Q: What does PBEsol+DMFT give for Pd2Ni2GeSi (P4mm)?
A: The maximum long-time d-shell magnetic moment in the paramagnetic phase is 0.012 Bohr magnetons, the max. d-shell μ_inst is 0.962 Bohr magnetons and the ratio of the quasiparticle effective mass to the band mass is 1.113.

Task: estimate the SCAN+rVV10 result for Be2SeS (Imma).
Answer: hole effective mass mh* harmonically averaged over directions 0.659 mₑ and mixing enthalpy with respect to P4/nmm BeSe and P4/nmm BeS 1.411 meV per atom